{"compound": "the reaction hfac* → CF2C(O)CHC(CF3)O* + F* on Ru(0001)", "system": "hfac: hexafluoroacetylacetonate", "method": "harmonic transition-state theory on r2SCAN+rVV10//rev-vdW-DF2", "remark": "the same calculation in rev-vdW-DF2 missed its lab check on barriers", "log10 k_fwd (s⁻¹) at 200 °C": 5.2, "log10 k_fwd (s⁻¹) at 300 °C": 6.6, "log10 k_fwd (s⁻¹) at 400 °C": 7.6, "log10 of the site-normalized backward rate constant in s⁻¹ at unit coverages, 300 °C": 0.7}
{"compound": "H2O* + Cl* -> HCl* + OH* on Mo (321)", "method": "harmonic transition-state theory on r2SCAN+rVV10//rev-vdW-DF2", "remark": "the same calculation in rev-vdW-DF2 missed its lab check on barriers", "lg(kf/s⁻¹) at 200 °C, site-normalised, unit coverages": 1.6, "lg(kf/s⁻¹) at 300 °C, site-normalised, unit coverages": 3.4, "lg(kf/s⁻¹) at 400 °C, site-normalised, unit coverages": 4.7, "log10 of the site-normalized backward rate constant in s⁻¹ at unit coverages, 300 °C": 12.1}
{"compound": "dissociation of Zn(acac)* into Zn* and acac* on Rh(111)", "system": "acac: acetylacetonate", "method": "harmonic transition-state theory on RPBE//rev-vdW-DF2", "log10 k_fwd (s⁻¹) at 200 °C": 6.3, "log10 k_fwd (s⁻¹) at 300 °C": 7.3, "log10 k_fwd (s⁻¹) at 400 °C": 8.1, "log10 of the site-normalized backward rate constant in s⁻¹ at unit coverages, 300 °C": 9.8}
{"compound": "*AlHCl → *AlH + *Cl over Ir(111)", "method": "harmonic transition-state theory on r2SCAN+rVV10//rev-vdW-DF2", "remark": "the same calculation in rev-vdW-DF2 missed its lab check on barriers; a bond is so stretched that an adsorbate may be little more than its pieces; the barrier may be far too high, as the path may not begin at the reactant's lowest pose", "log10 k_fwd (s⁻¹) at 200 °C": -3.6, "log10 k_fwd (s⁻¹) at 300 °C": -0.7, "log10 k_fwd (s⁻¹) at 400 °C": 1.3}